Computed values

a-HfO$_2$ on monolayer WSe$_2$, W atom (bonded to 5 Se at 2.50 to 2.52 Å; 2.6 Å from the defect's centre; 3.1 Å into the monolayer WSe2 from the other interface) at a Se vacancy (charge -1; spin moment 1 μB; 1.6 Å into the monolayer WSe2 from the interface) in a stack
functional: PBEsol ΔSCF on HSE06+D3(BJ) geometries
remark: atoms' shifts narrowly missed their lab check; one small model of the interface
initial-state part of the W 4f shift (relative to the mean line inside the monolayer WSe2 without the defect): -0.65 eV
final-state (screening) part of the W 4f shift (relative to the mean line inside the monolayer WSe2 without the defect): -0.03 eV